First-principles data

[r²SCAN, against HSE06's band edges] GaN, Fe_Ga: donor ionisation energy (EC − ED) = 2.62 eV, acceptor charge transition level referenced to the VBM = 3.07 eV, distance of the deepest charge transition level from the closer band edge = 0.58 eV
[a hydrogen-like model (on r²SCAN's band mass)] InP, Cuᵢ (remark: a hydrogen-like estimate): donor ionisation energy (EC − ED) = 0.01 eV, distance of the deepest charge transition level from the closer band edge = 0.01 eV